First-principles data

r2SCAN ΔSCF on r2SCAN+rVV10 geometries predicts that an O atom (in C5H13O2Si; bonded to C and Si, and to 2 Mo of the surface) of reacted Si(nPr)(OMe)3 (split into C5H13O2Si (on Mo) and CH3O (on Mo)) on bare (110)-oriented molybdenum surface (0.65 nm⁻² coverage) (remark: not checked against measurements; other products may be lower) has a core-level O 1s binding-energy shift (relative to O bonded to C and Si in gaseous Si(nPr)(OMe)3, after adding the adsorbate-free surface's work function) of -0.31 eV.